a-SiO2 with a surface OH coverage of 4.1 per nm², WF6 adsorbed on a full inhibitor layer of acetic acid (bound by AcOH + OH* → C2H3O2* + H2O; 3.4 per nm²), in-plane cell area 1.45 nm², pressure of the gas 10 Pa by transition-state theory on optB88-vdW//r²SCAN+rVV10 (remark: not checked against measurements; one patch of a glass that a learned potential made; the slab has a lower form; with estimated vibrations) => base-10 logarithm of the equilibrium fractional coverage of the intact adsorbate at 400 °C, without reactions -8.7
amorphous Si2N2O substrate exposing 1.7 NH2, 3.4 OH and 3.4 NH sites per square nanometer, aniline adsorbed, in-plane cell area 1.18 nm², pressure of the gas 10 Pa by transition-state theory on optB88-vdW//r²SCAN+rVV10 (remark: not checked against measurements; one patch of a glass that a learned potential made; the slab has a lower form) => base-10 logarithm of the equilibrium fractional coverage of the intact adsorbate at 250 °C, without reactions -5.0
a-HfO2 with a surface OH coverage of 6.7 per nm², (cyclopentadienyl)tris(dimethylamido)hafnium adsorbed on a full inhibitor layer of hexanethiol (bound by HexSH + OH* → C6H13S* + H2O; 4.2 per nm²), less one molecule per cell,, in-plane cell area 1.19 nm², pressure of the gas 10 Pa by transition-state theory on ωB97M-V//r²SCAN+rVV10 (remark: not checked against measurements; one patch of a glass that a learned potential made; the reference layer relaxed to a lower form; with estimated vibrations) => base-10 logarithm of the equilibrium fractional coverage of the intact adsorbate at 250 °C, without reactions -5.8
TiN(111) slab with F adatoms filling all the positions that would continue the N sublattice, butanethiol adsorbed, in-plane cell area 0.93 nm², pressure of the gas 10 Pa by transition-state theory on rev-vdW-DF2//r²SCAN+rVV10 (remark: not checked against measurements) => base-10 logarithm of the equilibrium fractional coverage of the intact adsorbate at 250 °C, without reactions -9.8
clean (110) facet of Mo, MoCl5 adsorbed on a full inhibitor layer of diethyl sulfide (bound by Et2S → C2H5S* + C2H5*; 2.6 per nm²), less one molecule per cell,, in-plane cell area 1.54 nm², pressure of the gas 10 Pa by transition-state theory on rev-vdW-DF2//r²SCAN+rVV10 (remark: not checked against measurements; the reference layer relaxed to a lower form; with estimated vibrations) => base-10 logarithm of the equilibrium fractional coverage of the intact adsorbate at 400 °C, without reactions 0.0
clean (110) facet of W, Mo(C6H6)2 adsorbed on a full inhibitor layer of bis(dimethylamino)dimethylsilane (bound by SiMe2(NMe2)2 → SiC4H12N* + C2H6N*; 1.3 per nm²), less one molecule per cell,, in-plane cell area 1.48 nm², pressure of the gas 10 Pa by transition-state theory on rev-vdW-DF2//r²SCAN+rVV10 (remark: not checked against measurements; a structure isn't fully relaxed; with estimated vibrations) => base-10 logarithm of the equilibrium fractional coverage of the intact adsorbate at 250 °C, without reactions 0.0
bare amorphous Al2O3, HfCl4 adsorbed on a full inhibitor layer of (dimethylamino)trimethylsilane (bound by SiMe3(NMe2) → SiC4H12N* + CH3*; 0.9 per nm²), 1.11 nm² cell, gas at 10 Pa by transition-state theory on rev-vdW-DF2//r²SCAN+rVV10 (remark: not checked against measurements; one patch of a glass that a learned potential made; with estimated vibrations) => base-10 logarithm of the equilibrium fractional coverage of the intact adsorbate at 250 °C, without reactions 0.0
clean (0001) facet of Ru, tricarbonyl(trimethylenemethane)ruthenium adsorbed on a full inhibitor layer of 1,3-dimethylimidazol-2-ylidene (bound by IMe → C5H7N2* + ½ H2; 3.8 per nm²), in-plane cell area 1.57 nm², pressure of the gas 10 Pa by transition-state theory on r²SCAN+rVV10 (remark: not checked against measurements; with estimated vibrations) => base-10 logarithm of the equilibrium fractional coverage of the intact adsorbate at 250 °C, without reactions -9.2
bare Cu(110), H2 adsorbed, 1.08 nm² cell, gas at 10 Pa by transition-state theory on r²SCAN+rVV10 => base-10 logarithm of the equilibrium fractional coverage of the intact adsorbate at 250 °C, without reactions -8.3
amorphous Si3N4 with 4.3 NH2 and 4.3 NH per nm², MoCl5 adsorbed on a full inhibitor layer of pinacolborane (bound by HBpin + H* → BC6H12O2* + H2; 1.7 per nm²), less one molecule per cell,, 1.16 nm² cell, gas at 10 Pa by transition-state theory on rev-vdW-DF2//r²SCAN+rVV10 (remark: not checked against measurements; one patch of a glass that a learned potential made; the slab has a lower form; with estimated vibrations) => base-10 logarithm of the equilibrium fractional coverage of the intact adsorbate at 400 °C, without reactions -5.2
hydroxylated m-ZrO2(-111) with 4.5 bridging OH/nm², MoCl5 adsorbed on a full inhibitor layer of aniline (bound by aniline + OH* → C6H6N* + H2O; 2.3 per nm²), in-plane cell area 1.33 nm², pressure of the gas 10 Pa by transition-state theory on r²SCAN+rVV10 (remark: not checked against measurements; with estimated vibrations) => base-10 logarithm of the equilibrium fractional coverage of the intact adsorbate at 400 °C, without reactions 0.0
bare C54-phase TiSi2(001), HfCl4 adsorbed on a full inhibitor layer of aniline (bound by aniline → C6H6N* + H*; 4.5 per nm²), less one molecule per cell,, in-plane cell area 1.57 nm², pressure of the gas 10 Pa by transition-state theory on rev-vdW-DF2//r²SCAN+rVV10 (remark: not checked against measurements; the slab has a lower form; with estimated vibrations) => base-10 logarithm of the equilibrium fractional coverage of the intact adsorbate at 250 °C, without reactions -9.2
amorphous MoO3 with 4.1 OH per nm² (a model of molybdenum's native oxide), MoO2Cl2 adsorbed on a full inhibitor layer of (dimethylamino)trimethylsilane (bound by SiMe3(NMe2) + H* → SiC3H9* + C2H7N; 2.7 per nm²), less one molecule per cell,, 1.46 nm² cell, gas at 10 Pa by transition-state theory on HSE06-D3(BJ)//r²SCAN+rVV10 (remark: not checked against measurements; one patch of a glass that a learned potential made; with estimated vibrations) => base-10 logarithm of the equilibrium fractional coverage of the intact adsorbate at 400 °C, without reactions -6.7
a-Ta2O5 with a surface OH coverage of 4.7 per nm², acetylacetone (enol) adsorbed, in-plane cell area 1.27 nm², pressure of the gas 10 Pa by transition-state theory on rev-vdW-DF2//r²SCAN+rVV10 (remark: not checked against measurements; one patch of a glass that a learned potential made; the slab has a lower form) => base-10 logarithm of the equilibrium fractional coverage of the intact adsorbate at 250 °C, without reactions -4.3
model Ru native oxide: disordered RuO2 overlayer on Ru(0001), 3.8 OH per nm², HfCl4 adsorbed on a full inhibitor layer of aniline (bound by aniline + OH* → C6H6N* + H2O; 3.8 per nm²), less one molecule per cell,, in-plane cell area 1.57 nm², pressure of the gas 10 Pa by transition-state theory on optB88-vdW//r²SCAN+rVV10 (remark: not checked against measurements; its electronic state is in doubt; one patch of a glass that a learned potential made; with estimated vibrations) => base-10 logarithm of the equilibrium fractional coverage of the intact adsorbate at 250 °C, without reactions -0.8
clean (111) facet of Ir, tricarbonyl(trimethylenemethane)ruthenium adsorbed, in-plane cell area 1.02 nm², pressure of the gas 10 Pa by transition-state theory on r²SCAN+rVV10 (remark: the adsorbed molecule has a nearly broken bond) => base-10 logarithm of the equilibrium fractional coverage of the intact adsorbate at 250 °C, without reactions 0.0
a-TiO2 with a surface OH coverage of 4.1 per nm², MoO2Cl2 adsorbed on a full inhibitor layer of bis(dimethylamino)dimethylsilane (bound by SiMe2(NMe2)2 + H* → SiC4H12N* + C2H7N; 2.0 per nm²), less one molecule per cell,, in-plane cell area 1.46 nm², pressure of the gas 10 Pa by transition-state theory on HSE06-D3(BJ)//r²SCAN+rVV10 (remark: not checked against measurements; one patch of a glass that a learned potential made; with estimated vibrations) => base-10 logarithm of the equilibrium fractional coverage of the intact adsorbate at 400 °C, without reactions -4.3
clean (0001) facet of Co, (benzene)(1,3-cyclohexadiene)ruthenium adsorbed, in-plane cell area 0.84 nm², pressure of the gas 10 Pa by transition-state theory on optB88-vdW//r²SCAN+rVV10 (remark: not checked against measurements; crowded by its periodic images; the adsorbed molecule has a nearly broken bond) => base-10 logarithm of the equilibrium fractional coverage of the intact adsorbate at 250 °C, without reactions 0.0
hydrogen-terminated silicon (110) surface with one H atom on each topmost Si, SiCl4 adsorbed, in-plane cell area 1.25 nm², pressure of the gas 10 Pa by transition-state theory on r²SCAN+rVV10 (remark: not checked against measurements) => base-10 logarithm of the equilibrium fractional coverage of the intact adsorbate at 250 °C, without reactions -9.6
AlN(0001), with NH2 on three in four of the top Al atoms and NH3 on the rest, (benzene)(1,3-cyclohexadiene)ruthenium adsorbed, 1.00 nm² cell, gas at 10 Pa by transition-state theory on HSE06-D3(BJ)//r²SCAN+rVV10 (remark: not checked against measurements; the polar slab has an unscreened field) => base-10 logarithm of the equilibrium fractional coverage of the intact adsorbate at 250 °C, without reactions -7.7
Cu2O(100) model of the Cu native oxide, with 5.6 bridging OH sites per nm², tricarbonyl(trimethylenemethane)ruthenium adsorbed on a full inhibitor layer of 3-hexyne (bound by hexyne + H* → C6H11*; 2.8 per nm²), in-plane cell area 1.43 nm², pressure of the gas 10 Pa by transition-state theory on HSE06-D3(BJ)//r²SCAN+rVV10 (remark: not checked against measurements; with estimated vibrations) => base-10 logarithm of the equilibrium fractional coverage of the intact adsorbate at 250 °C, without reactions -9.7